r2SCAN meta-GGA gives CuGa2AsTe2 in F222 a shear modulus (Hill average) of 33.03 GPa, a Young's modulus (Hill average) of 83.53 GPa, a Poisson's ratio (Hill average) of 0.265, a longitudinal speed of sound in a polycrystal of 4.243 km/s, a transverse speed of sound in a polycrystal of 2.401 km/s and an elastic Debye temperature of 269.2 K.
rVV10 gives GaSI in Pmn2₁ a shear modulus (Hill average) of 12.42 GPa, a Young's modulus (Hill average) of 31.22 GPa and a Poisson's ratio (Hill average) of 0.257.